formula & space group & system & theory & remark & result \\
\hline
Fe3VZr2 & P6_3/mmc & - & WC & doubtful & mean density of states in a window of roughly ±0.4 eV centred on EF 1.105 states/eV per atom; near-EF spin polarization 0.65 %; maximum local spin moment 1.691 μ_B \\
FeCo2NiB4 & Pm & Al substituting for Fe, 1 in 4 & BEEF-vdW & - & mean density of states in a window of roughly ±0.4 eV centred on EF 0.426 states/eV per atom \\
B2 RuAl & Pm-3m & Hf substituting for Al, 1 in 16 & DFT (LDA) & - & mean density of states in a window of roughly ±0.4 eV centred on EF 0.754 states/eV per atom \\
Cu3SbSe4 & I-42m & Re substituting for Sb, 1 in 4 & v2-sregTM & - & mean density of states in a window of roughly ±0.4 eV centred on EF 0.360 states/eV per atom \\